DFT results

SevenNet-l3i5+D3(BJ) (machine-learned potential) run on Ba2Hf7S16 (R-3) finished: volume = 22 Å³/atom
PBE run on Mg2HfZrO6 (P4/mmm) finished: mean electron mass = 0.24 m_e
PBE+U run on YZn3CoO6 (R3m) finished: net moment = 0.0 μB/atom
PBE+D3(BJ) run on Ca2AgSn (Amm2), +2.4% biaxial strain in the (100) plane (remark: doubtful: the k-mesh, or the interpolation on it, may be too coarse) finished: density of states within about 0.2 eV of the Fermi level = 0.576 states/eV per atom, mean Fermi velocity = 4.116 10⁵ m/s